Simulation summary

1. Ga₂AlAs₃ (space group P6₃mc, No. 186): GGA-PBEsol volume 22.7 Å³ per atom
2. Zn₂PbSeS₃ (space group Cm, No. 8): PET-MAD-S 1.6+D3(BJ) (machine-learned potential) lowest optical phonon at the zone centre (negative if imaginary) 72.86 cm⁻¹
3. Y₆ZnGeN₈ (space group P-42m, No. 111): vdW-DF2 calculated smallest direct gap 0.391 eV
4. SnSiO4 (space group Cmmm): DD-RSH-CAM calculated smallest direct gap 5.578 eV
5. Zr₆CO₂ (space group P-31m, No. 162): GGA-PBEsol (remark: without LO-TO splitting) highest zone-center phonon frequency 552 cm⁻¹
6. AgCu₂PS₄ (space group Pmn2₁, No. 31), +1.6% uniaxial strain along [010]: GGA-PBEsol volume 18.0 Å³ per atom
7. HfZrV₂Ge₂ (space group I4mm, No. 107), on the lattice of HfZrNb2Ge2: r²SCAN density of states within about 0.2 eV of the Fermi level 0.545 states/eV per atom
8. In4AsSb3 (space group R3m): GGA-PBEsol volume 33.0 Å³ per atom